First-principles data

Compound  Space group  Functional  Result  measured
Cu2ZnZr  #225  DFT (r2SCAN)  share of sunlight that a flat surface absorbs 47 %; plasmonic quality −ε1/ε2 at 633 nm 0.21; reflectance at 633 nm 50 %; share of daylight that a film 10 nm thick passes 41 %  -
TeTh  #194  r²SCAN+rVV10  density 9.70 g/cm³; cohesive energy 5.68 eV/atom; states at Fermi level 0.609 per eV per atom  TeTh (CsCl type, Pm-3m): density = 10.63 g/cm³ (X-ray density)